According to r²SCAN, an O atom (bonded to 2 Ga and 1 Zn; 3.38 Å from the defect) at an O vacancy holding one H (charge +1; as H on metal; the missing O was bonded to 3 In; nearest metals In at 2.0 Å, In at 2.2 Å, In at 2.3 Å, Ga at 3.2 Å and Zn at 3.6 Å) in reduced-density amorphous InGaZnO4 (ρ = 4.75 g cm⁻³) (remark: not checked against measurements; a learned potential made the glass; without the cell's charged background, about 0.2 eV higher per unit of positive charge; with the core hole its sign may differ) has an initial-state O 1s binding-energy shift (relative to its element's mean in the defect-free film) of 0.31 eV and an initial-state O 1s binding-energy shift (relative to the same atom without the defect) of 0.08 eV.